Formula; Case; Functional; On-site force constant (stiffest axis, with all other atoms held) [eV/Å²]; On-site force constant (middle axis, with all other atoms held) [eV/Å²]; On-site force constant (softest axis, with all other atoms held) [eV/Å²]
magnesium oxide (MgO); N_O, charge +4, Cs symmetry, atom: the defect's N, with 2 O and 4 Mg as neighbours; r²SCAN; 30.9; 20.7; 17.6